DFT results

[PBE0-D3(BJ)] gas-phase reaction BF3(SMe2) → BF3 + Me2S: B-S bond length to the leaving ligand in the reactant = 2.148 Å, total Wiberg-Mayer bond order to the leaving ligand = 0.56, relaxed force constant of the bond that breaks = 47 N/m, Bader charge of the leaving ligand in the reactant = 0.19 e, bond snapping energy (electronic, unrelaxed fragments) = 125 kJ mol⁻¹